Computed values

Q: What does rigid-ion Morse (force field) give for the barium strontium zirconium oxide BaSrZr₂O₆ (R3m, no. 160) (remark: doubtful)?
A: The Poisson's ratio from the Hill-averaged bulk and shear moduli is 0.261, the polycrystalline longitudinal sound velocity is 7.448 km s⁻¹, the transverse sound velocity vt of the polycrystalline aggregate is 4.234 km s⁻¹ and the Debye temperature ΘD from the average sound velocity is 573.5 K.

Q: What does PET-OMat-S (machine-learned potential) give for Sr₃AsBr₃ (Pm3̄m, no. 221)?
A: The Poisson's ratio from the Hill-averaged bulk and shear moduli is 0.221, the polycrystalline longitudinal sound velocity is 3.748 km s⁻¹, the transverse sound velocity vt of the polycrystalline aggregate is 2.244 km s⁻¹ and the Debye temperature ΘD from the average sound velocity is 224.7 K.

Q: What does r2SCAN meta-GGA give for the lanthanum yttrium selenide LaY₃Se₄ (Pm3̄m, no. 221)?
A: The Poisson's ratio from the Hill-averaged bulk and shear moduli is 0.322.

Task: estimate the PET-OMat-S (machine-learned potential) result for Ge₅C₃ (P4̄3m, no. 215).
Answer: Poisson's ratio from the Hill-averaged bulk and shear moduli 0.213, estimated Vickers hardness (empirical correlation) 13.44 GPa, polycrystalline longitudinal sound velocity 6.580 km s⁻¹, transverse sound velocity vt of the polycrystalline aggregate 3.975 km s⁻¹ and Debye temperature ΘD from the average sound velocity 534.0 K